Simulation summary

CdCu₂SiS₄(010) surface (Pmn2₁, orthorhombic), 2 S termination above 2 Cu, from the bulk band edges
functional: HSE06
conduction band minimum below the vacuum level: 3.55 eV

Na2Pd(NO3)4 (P21/c), (010) surface, ending in half a plane of O over N, 2 O, half a plane of O, O, N, Na, O, Pd, O, Na, N, O, 2 O, 2 O, N, N, 2 O, 2 O and O, from the bulk band edges
functional: r²SCAN
VBM depth below vacuum: 7.44 eV

KNO₂ (Cm, monoclinic), neutral oxygen vacancy, O-rich
functional: r²SCAN
formation enthalpy: 2.45 eV

NiFeP₆(110) surface (C2/m, monoclinic), a half-occupied layer of P termination above 2 P
functional: r²SCAN
E_vac − E_F: 5.00 eV

Sc₅AsTe₅ (C2/m, monoclinic)
functional: r²SCAN+rVV10
theoretical bandgap energy: 0.00 eV

BaAlBO₃F₂ (P6̄2c, hexagonal), fluorine vacancy
functional: r²SCAN with HSE06 band edges
remark: further charges may be stable
emission bandwidth at 300 K for hole capture by a center of charge 0: 0.87 eV

sinoite (Si₂N₂O), pair made of oxygen on the nitrogen site and oxygen on the nitrogen site
functional: HSE06
remark: the host may rearrange around O_N–O_N(0); the host may rearrange around O_N–O_N(-1)
(0/−) level relative to the valence band maximum: 5.18 eV
(0/−) level's depth below the conduction band minimum: 1.43 eV

Na3DyCl6 (P21/c), Mg on Dy's site
functional: r²SCAN+rVV10 with HSE06 band edges
emission FWHM at 300 K for electron capture in charge state 0: 0.78 eV

Rh₂ZnO₄ spinel, oxygen vacancy
functional: HSE06
(0/−) level relative to the valence band maximum: 2.39 eV
(0/−) level's depth below the conduction band minimum: 0.51 eV
(−/2−) level relative to the valence band maximum: 2.63 eV
(−/2−) level's depth below the conduction band minimum: 0.28 eV

CuAu-ordered AlCuS₂(112) surface, AlCuS2 termination above AlCuS2
functional: r²SCAN
theoretical surface bandgap E_g: 1.70 eV

monoclinic NbAlO₄, one aluminum and one niobium atom with their lattice sites swapped, charge: 0
functional: r²SCAN
defect formation energy E_form of a closely spaced antisite pair: 1.39 eV

Pd₂Se₃(010) surface (Cmcm, orthorhombic), 2 Se termination above Se
functional: r²SCAN+rVV10
Δz of surface Se (positive away from the slab center): 0.01 Å

YIrGe2 (Immm), (001) surface, ending in 2 Ge over 2 Ir
functional: r²SCAN
E_vac − E_F: 4.71 eV

alpha-quartz SiO₂, pair made of zirconium substituting for silicon and a potassium interstitial
functional: HSE06
remark: the host may rearrange around Zr_Si–K_i(-1); Zr_Si–K_i(-1) may not be converged
(+/−) level relative to the valence band maximum: 6.48 eV
(+/−) level's depth below the conduction band minimum: 1.30 eV

aragonite-type PbCO₃, strontium substituting for lead, in the growth limit that most favours this defect
functional: r²SCAN with HSE06 band edges
formation energy ΔE_f with the Fermi level at the center of the bandgap: 0.01 eV

GeSbTe3 (R-3), (10-17) surface, ending in half a plane of Te over Te (out of SbTe), Ge, Sb (out of SbTe), Te, half a plane of Te and Te, from the bulk band edges
functional: r²SCAN+rVV10
VBM depth below vacuum: 4.76 eV

AgCuGa2Se4 (I-4), Si on Ga's site, site 2b at 0 0 0.5, in the growth that favours it most
functional: r²SCAN with HSE06 band edges
formation energy ΔE_f with the Fermi level at the center of the bandgap: 0.42 eV

Ba2AuGa (R3m)
functional: r²SCAN+rVV10
exfoliation energy (E_exf): 26.7 meV Å⁻²
per-atom exfoliation energy: 124 meV atom⁻¹
monolayer density of states at the Fermi level: 0.16 per eV per atom
monolayer band overlap: 0.24 eV
monolayer work function: 2.43 eV

TaCrF₆(101) surface (I4/mmm, tetragonal), Cr termination above 2 F, from the bulk band edges
functional: HSE06
conduction band minimum below the vacuum level: 2.82 eV

Zr₂Hf₂C₃(100) surface (C2/m, monoclinic), a half-occupied layer of C termination above HfZr
functional: r²SCAN
surface energy σ: 2.68 J m-2

GaPoBr (P2₁/c, monoclinic), neodymium substituting for gallium
functional: r²SCAN+rVV10 with HSE06 band edges
unpaired electron count excluding 4f shells at charge +1: 1
unpaired electron count excluding 4f shells at charge 0: 0.00

GdLaO₂Br₂ (P4mm, tetragonal)
functional: r²SCAN+rVV10
magnetic moment: 0.00 μ_B/atom

Al₁₆Rh₇Zr₆ (Fm3̄m, cubic), neutral aluminum vacancy, Wyckoff position 32f (0.34, 0.34, 0.34), in the Al-rich limit
functional: r²SCAN
energy of formation with atoms fixed at their unrelaxed positions: 2.73 eV

AlN, pair made of a hydrogen interstitial and a nitrogen self-interstitial
functional: HSE06
remark: shallow levels aren't counted
highest stable charge state q_max: 2 e

Pt₃NiSe₈ (R3̄m, rhombohedral)
functional: r²SCAN+rVV10
density of states at the Fermi energy including spin-orbit interaction: 0.17 per eV per atom

InPtSc(101̄0) surface (P6̄2m, hexagonal), a half-occupied layer of InPtSc termination above In
functional: r²SCAN
Δz of surface In (positive away from the slab center): 0.25 Å
Δz of surface Pt (positive away from the slab center): -0.25 Å
Δz of surface Sc (positive away from the slab center): -0.47 Å

B2 TlYb(100) surface, a half-occupied layer of Tl termination above Yb
functional: r²SCAN
surface energy σ: 1.05 J m-2

β-Ga₂O₃, pair made of carbon substituting for oxygen and titanium substituting for gallium
functional: r²SCAN
remark: C_O–Ti_Ga(+6) has rearranged away from the named sites; C_O–Ti_Ga(+6) may not be converged; the host may rearrange around C_O–Ti_Ga(+6); C_O(+5) may not be converged
complex binding energy (energy released on pairing) for C_{O}[5+] + Ti_{Ga}[+] -> (C_{O}–Ti_{Ga})[6+]: -1.41 eV

BaCuAs (P63/mmc), (10-10) surface, ending in half a plane of Ba over CuAs
functional: r²SCAN+rVV10
surface energy σ: 1.07 J m-2

hexagonal BN, Brᵢ migration, +1 charge state
functional: RPA+ on HSE06's orbitals
remark: this method missed its lab check
hopping barrier within the (0 0 1) plane: 0.19 eV

C30H28Co2N6O10 (P-1), (001) surface, ending in N over 2 H
functional: r²SCAN+rVV10
surface energy σ: 0.27 J m-2

Mg₂BrCl₃ (R3̄m, rhombohedral), chlorine vacancy
functional: r²SCAN+rVV10 with HSE06 band edges
remark: further charges may be stable
(+/0) level relative to the valence band maximum: 4.45 eV
(+/0) level's depth below the conduction band minimum: 2.07 eV
(0/−) level relative to the valence band maximum: 5.04 eV
(0/−) level's depth below the conduction band minimum: 1.48 eV